DFT results

With r2SCAN, we obtain for the lanthanum copper nickel germanide LaCuNiGe2 in I-4m2 a formation energy per atom of -0.66 eV per atom.

Calculations on NiCo2Pt in P3m1 with HSE12s yield a net magnetization of 1.18 Bohr magnetons per atom.

With vdW-DF2, we obtain for Mn substituting for Cd (site 1 of 6) in Cd8S5SeTe2 in Pmm2 (1 in 16) (remark: doubtful: it includes the strain energy of another functional's geometry) a substitutional energy of 0.14 eV.

With r2SCAN, we obtain for a neutral In-on-Na antisite (site 1 of 2) in Na2InBiI6 in R3 (40-atom cell, from the pure elements) a defect formation enthalpy ΔH_f of 2.10 eV.